First-principles data

Within DFT (PBEsol), Ti3C2 (R3m, no. 160) is found to have a ρ × λ parallel to the c axis of 33.44 10⁻¹⁶ Ω m².
Within DFT (r2SCAN), TaWMoAs3 (R3, no. 146) is found to have a ρ × λ parallel to the c axis of 9.010 10⁻¹⁶ Ω m².
Within DFT (r2SCAN), SrZn2InSi (I4mm, no. 107) is found to have a ρ × λ parallel to the c axis of 53.15 10⁻¹⁶ Ω m².
Within DFT (r2SCAN), HfTaNb2C2 (P3m1) (on the lattice of TiTaNb2C2) is found to have a ρ × λ parallel to the c axis of 16.27 10⁻¹⁶ Ω m².